First-principles data

Calculations on Pb3Sn2HgTe6 [C2/m, No. 12] with SG4 yield a calculated band gap of 0.00 eV. Calculations on Ag2In2STe3 [C2, No. 5] (1.5 GPa) with TASK yield a calculated band gap of 1.24 eV. Calculations on PdNiGe [P4/nmm, No. 129] with PBEsol+DMFT yield a calculated band gap of 0.00 eV. Calculations on strontium stannate [Imma, No. 74] (shear strain of +4.5% between the [001] and [100] directions) with DFT-HSE06 yield a calculated band gap of 3.50 eV. Measurements on unstrained SrSnO3 (Pnma) find a band gap of 3.93 eV. With SCAN+rVV10, we obtain for wurtzite GaAs [P63mc] a calculated band gap of 0.73 eV. When GaAs (F-43m) is measured, the band gap is 1.42 eV (300 K). With PBEsol+DMFT, we obtain for GeTiO4 [Cc] (+2% biaxial strain in the (100) plane, other dimensions held) a calculated band gap of 5.89 eV. Calculations on Sn2GePb5 [Cmm2, No. 35] (+3% equibiaxial strain in (001)) with DFT-HSE06 yield a calculated band gap of 0.00 eV. Calculations on ordered Hf0.5Zr0.5Cu [P4mm, No. 99] with DFT-r2SCAN yield a calculated band gap of 0.00 eV. Calculations on zinc oxide [P3m1, No. 156] (+2.4% equibiaxial strain in (0001)) with GW (G0W0 from HSE06) yield a calculated band gap of 2.86 eV. When unstrained ZnO (phase not stated) is measured, the band gap is 3.37 eV (direct, bulk, approximate). Calculations on AuRhO2 [P63/mmc] with DFT (LDA) yield a calculated band gap of 0.31 eV. With HSE03+SOC, we obtain for CoCuSn2 [P-3m1, No. 164] a calculated band gap of 0.00 eV. Calculations on ordered Sr0.5Ca0.5Te [R-3m, No. 166] with DFT-PBEsol yield a calculated band gap of 1.40 eV. With PBE0, we obtain for In2Ga3AsSb4 [R3m, No. 160] a calculated band gap of 0.76 eV. With DFT-HSE06, we obtain for kappa-Co3AlC [Pm-3m] a calculated band gap of 0.00 eV. Calculations on BaTa2Se6 [P-31m, No. 162] with DFT-HSE06 yield a calculated band gap of 1.77 eV. Calculations on ScIr2Al3 [P6/mmm] with HSEsol yield a calculated band gap of 0.00 eV. With DFT-r2SCAN, we obtain for Sb4Al4NAs7 [R3m, No. 160] a calculated band gap of 0.00 eV. With DFT-HSE06, we obtain for face-centered cubic aluminum (shear strain of +2.25% between the [001] and [110] directions) a calculated band gap of 0.00 eV. Measurements on unstrained Al (Fm-3m) find a band gap of 0 eV (a metal, no gap). Calculations on ordered Zn0.5Cd0.5Te [Pmn21, No. 31] with B3PW91 yield a calculated band gap of 2.20 eV. Calculations on LaCuS2 [P3m1, No. 156] (shear strain of +0.75% between the [0001] and [1-100] directions) with HISS yield a calculated band gap of 3.12 eV. With CAM-B3LYP+SOC, we obtain for KLaTi2O6 [C2/m] (-2% uniaxial strain along [010]) a calculated band gap of 8.16 eV. With vdW-DF2, we obtain for BaCu2Ga2 [I4/mmm] a calculated band gap of 0.00 eV. With HSEsol, we obtain for Rb2CdF4 [I4/mmm] (+1.6% biaxial strain in the (001) plane, other dimensions held) a calculated band gap of 5.81 eV. With PBEsol+SOC, we obtain for CoPt3 [C2/m, No. 12] (+1.2% equibiaxial strain in (001)) a calculated band gap of 0.00 eV.